Compound, Case, Functional, Remark, Result
hydroxylated α-cristobalite SiO₂(101) with 4.9 single silanols per nm², "reaction O-Mo(NtBu)2(NMe2)* + H2O + H2O → O-Mo(NtBu)2(OH)* + HNMe2 + H2O (co-reactant's ligand exchange; following O-H* + Mo(NtBu)2(NMe2)2 → O-Mo(NtBu)2(NMe2)* + HNMe2; the grafted Mo is bonded to one O of the surface), 1.63 nm² surface cell", HSE06-D3(BJ)//r2SCAN+rVV10, not checked against measurements, "coadsorption energy of the two molecules prior to reaction (negative when bound) -0.61 eV; overall reaction energy, from separated reactants to separated products 0.26 eV; ΔE_rxn from the separated reactants to the separated products, at the most favourable site found 0.00 eV; product-complex energy relative to the separated reactants (products adsorbed, not yet desorbed) -1.27 eV; E(both gaseous products desorbed) − E(both adsorbed) 1.53 eV"
(111) surface of silicon with one H atop every top-layer Si atom, "etch step (*Si)2SiF2 + HF(g) + H2O(g) → (*Si)SiF3 + *SiH + H2O(g) (HF breaking the Si-Si back bond, with H2O as the proton's relay; once the site has reacted with 1 HF), 1.15 nm² surface cell", ωB97M-V//r2SCAN+rVV10 with a CCSD(T) cluster correction, not checked against measurements, "coadsorption energy of the two molecules before reaction (negative = bound) -0.66 eV; net reaction energy including product desorption, relative to the separated reactants -1.27 eV; final-state energy before desorption, relative to the separated reactants -1.48 eV; energy change on desorption of the gaseous product 0.21 eV"